{"compound": "amorphous indium-gallium oxide (1:2 In:Ga)", "system": "Ga atom (neighbours O at 1.84, 1.95, 1.99 and 2.02 Å; H at 1.71 Å; nearest metal Ga at 2.97 Å; 1.71 Å from the defect) at an O vacancy holding one H (charge +1; as H on metal; the missing O was bonded to 3 In and 1 Ga; nearest metals Ga at 1.9 Å, In at 2.1 Å, In at 2.3 Å, In at 2.7 Å and In at 3.6 Å)", "method": "HSE06 ΔSCF on r2SCAN geometries", "remark": "not checked against measurements; a learned potential made the glass; without the cell's charged background, about 0.2 eV higher per unit of positive charge", "Ga 2p core-level binding energy shift relative to the Ga average in the defect-free film [eV]": 0.45}
{"compound": "amorphous Ga-Zn oxide (Ga:Zn = 2:1)", "system": "Ga atom (with a share of the trapped electrons; neighbours O at 1.85, 1.85 and 1.89 Å; nearest metal Ga at 2.38 Å; 4.75 Å from the defect) at interstitial H (charge -1; as a hydroxyl; nearest metals Ga at 2.4 Å, Zn at 2.5 Å, Ga at 2.7 Å, Zn at 2.8 Å and Ga at 2.9 Å)", "method": "r2SCAN ΔSCF", "remark": "not checked against measurements; a learned potential made the glass; metals trap two of the electrons; includes a lasting rearrangement of the glass; without the cell's charged background, about 0.2 eV higher per unit of positive charge", "Ga 2p core-level binding energy shift relative to the Ga average in the defect-free film [eV]": -0.50}
{"compound": "amorphous gallium-zinc oxide (5:1 Ga:Zn)", "system": "Ga atom (neighbours O at 1.87, 1.88, 1.98, 1.98 and 1.99 Å; nearest metal Ga at 2.73 Å), defect-free quenched configuration #5", "method": "r2SCAN ΔSCF", "remark": "not checked against measurements; a learned potential made the glass", "Ga 2p core-level binding energy shift relative to the Ga average in the defect-free film [eV]": -0.06}
{"compound": "amorphous indium-gallium oxide (2:1 In:Ga)", "system": "Ga atom (neighbours O at 1.90, 1.97, 2.00, 2.00, 2.03 and 2.03 Å; nearest metal In at 2.87 Å), defect-free quenched configuration #3", "method": "r2SCAN ΔSCF", "remark": "not checked against measurements; a learned potential made the glass", "Ga 2p core-level binding energy shift relative to the Ga average in the defect-free film [eV]": -0.67}
{"compound": "amorphous Ga₂O₃", "system": "Ga atom (neighbours O at 1.88, 1.93, 1.97, 2.02 and 2.24 Å; nearest metal Ga at 2.70 Å; 3.68 Å from the defect) at an O vacancy (charge +2; the missing O was bonded to 3 Ga; nearest metals Ga at 1.7 Å, Ga at 2.0 Å, Ga at 2.8 Å, Ga at 3.3 Å and Ga at 3.3 Å)", "method": "r2SCAN ΔSCF", "remark": "not checked against measurements; a learned potential made the glass; includes a lasting rearrangement of the glass; without the cell's charged background, about 0.2 eV higher per unit of positive charge", "Ga 2p core-level binding energy shift relative to the Ga average in the defect-free film [eV]": 0.69}